Task: estimate the optB88-vdW//rev-vdW-DF2 result for the reaction Ru(C6H6)(tmm)* + O* → Ru(C6H6)* + CH2C(CH2)CH2O* on Ru(0001) (tmm: trimethylenemethane) (remark: the same calculation in rev-vdW-DF2 missed its lab check; only an estimate, as no saddle converged).
Answer: activation barrier from the separately adsorbed reactants 0.65 eV